Simulation summary

InUS4 (P2/m) by HSE06 hybrid DFT → theoretical smallest direct gap 2.38 eV
C13H8Cu2N2O5 (C2/c) by r²SCAN+rVV10 → theoretical smallest direct gap 2.36 eV
Na3Ce3SnS8 (R-3m) by HSE06 hybrid DFT → theoretical smallest direct gap 1.14 eV
monoclinic AcAg<sub>2</sub>O<sub>4</sub> (C2/c) by r2SCAN meta-GGA → theoretical smallest direct gap 0.59 eV, theoretical energy gap including spin-orbit interaction 0.43 eV
monoclinic Sc<sub>2</sub>VTe<sub>4</sub> (Cm) by HSE06 hybrid DFT → theoretical smallest direct gap 0.96 eV
K2AuI (P21/m) by HSE06 hybrid DFT → theoretical smallest direct gap 1.71 eV, theoretical energy gap including spin-orbit interaction 1.42 eV, theoretical minimum vertical band gap in the presence of SOC 1.71 eV
orthorhombic Ca<sub>3</sub>AlP<sub>3</sub> (Pnma) by HSE06 hybrid DFT → theoretical smallest direct gap 1.56 eV, theoretical energy gap including spin-orbit interaction 1.56 eV
orthorhombic CsAu<sub>2</sub>SbSe<sub>4</sub> (I222) by r²SCAN+rVV10 → theoretical smallest direct gap 1.07 eV, theoretical energy gap including spin-orbit interaction 1.03 eV